[GGA-PBE] NaAu3O2 (P-3m1): orientationally averaged effective hole mass (harmonic average) = 0.608 mₑ, elastic constant C11 = 25.68 GPa, elastic constant C12 = 19.71 GPa, elastic constant C13 = 7.71 GPa, elastic constant C33 = 14.99 GPa
[GGA-PBE] PtPdS4, sheet, +1.5% biaxial strain in its plane: orientationally averaged effective hole mass (harmonic average) = 0.941 mₑ
[vdW-DF-C09] CaCdZn2O4 (Amm2), (010) in-plane biaxial strain of +1.5%: orientationally averaged effective hole mass (harmonic average) = 0.596 mₑ, E_strained − E_unstrained = 3.655 meV per atom, mean in-plane stress σ∥ (positive = tensile) = 2.597 GPa
[GGA-PBE] Pb2P2S7 (C2) (remark: doubtful: it relaxed to a cell whose proportions differ from the given one's by over 8%): orientationally averaged effective hole mass (harmonic average) = 1.032 mₑ
[WC] AuCuI2 (P3m1): orientationally averaged effective hole mass (harmonic average) = 0.283 mₑ, Voigt–Reuss–Hill shear modulus = 8.61 GPa, Young's modulus (Voigt–Reuss–Hill average) = 24.12 GPa, elastic constant C11 = 48.61 GPa, elastic constant C12 = 32.62 GPa
[GGA-PBE] Pb2HfTiO6 (R3m): orientationally averaged effective hole mass (harmonic average) = 0.644 mₑ
[PBE+D3(BJ)] W4S7Te (Cm), [100] axis strained uniaxially by +0.8%: orientationally averaged effective hole mass (harmonic average) = 0.741 mₑ, E_strained − E_unstrained = 0.741 meV per atom, tension-positive uniaxial stress = 1.690 GPa
[PBE+D3(BJ)] W3MoSe6Te2 (Pm), (001) in-plane biaxial strain of -2.4%: orientationally averaged effective hole mass (harmonic average) = 0.617 mₑ, E_strained − E_unstrained = 16.68 meV per atom, mean in-plane stress σ∥ (positive = tensile) = -5.442 GPa
[GGA-PBE] SnC2Si9 (P3), (0001) in-plane biaxial strain of +2%: orientationally averaged effective hole mass (harmonic average) = 0.347 mₑ, E_strained − E_unstrained = 11.06 meV per atom, mean in-plane stress σ∥ (positive = tensile) = 4.960 GPa
[LDA] SnHfO3 (R-3), (0001) in-plane biaxial strain of -1.5%: orientationally averaged effective hole mass (harmonic average) = 0.517 mₑ, E_strained − E_unstrained = 4.675 meV per atom, mean in-plane stress σ∥ (positive = tensile) = -3.170 GPa
[GFN1-xTB (tight binding)] GeSi15 (P3m1), +3.6% shear, axes [0001] and [11-20] (remark: doubtful: the gap is so narrow that the bands may be inverted): orientationally averaged effective hole mass (harmonic average) = 0.354 mₑ
[GGA-PBE] Cu2GaAlSe4 (I-4), -1.5% strain along the [001] axis, no transverse cell relaxation: orientationally averaged effective hole mass (harmonic average) = 0.202 mₑ
[GGA-PBEsol] As3SbSeTe5 (Cm) (remark: doubtful: the gap is so narrow that the bands may be inverted): orientationally averaged effective hole mass (harmonic average) = 0.084 mₑ
[LDA] Tl2SnSe3 (P-1), on the lattice of K2SnSe3 (remark: doubtful): orientationally averaged effective hole mass (harmonic average) = 0.462 mₑ
[GGA-PBE] GaAlS3 (C2/m) (remark: doubtful): orientationally averaged effective hole mass (harmonic average) = 0.469 mₑ
[GGA-PBE] rhombohedral potassium niobium oxide, (0001)-plane biaxial strain: +2%, cell clamped out of plane (remark: doubtful): orientationally averaged effective hole mass (harmonic average) = 1.794 mₑ